Simulation summary

compound, symmetry, system, theory, remark, result
trigonal Al2GaN3, #156, -, PET-OMat-S (machine-learned potential), -, V/N 11.0 Å³ per atom
HfZr2TiO8, Amm2, -, LAK, doubtful: it includes the strain energy of another functional's geometry, enthalpy of formation -3.65 eV atom⁻¹
BiSbSTe2, Pm, -, r2SCAN, doubtful: it includes the strain energy of another functional's geometry, enthalpy of formation -0.20 eV atom⁻¹
MoSTe, -, "nanosheet, under an in-plane biaxial strain of +2%", Stillinger-Weber (force field), -, lowest zone-center optical phonon frequency (negative if imaginary) 157.1 1/cm
tetragonal ordered Si1.5Ge0.5C, #119, -, PET-OMAD-S (machine-learned potential), -, enthalpy of formation 0.11 eV atom⁻¹
MoTi3Ge4, R3, -, MACE-MPA-0 (machine-learned potential), -, enthalpy of formation -0.44 eV atom⁻¹
monoclinic TaScCl8, #3, -, PBE+D3(BJ), -, enthalpy of formation -1.71 eV atom⁻¹
orthorhombic Ti2PbSrO6, #25, -, SevenNet-0 (machine-learned potential), doubtful: it relaxed to a cell whose proportions differ from the given one's by over 8%, lowest zone-center optical phonon frequency (negative if imaginary) 70.50 1/cm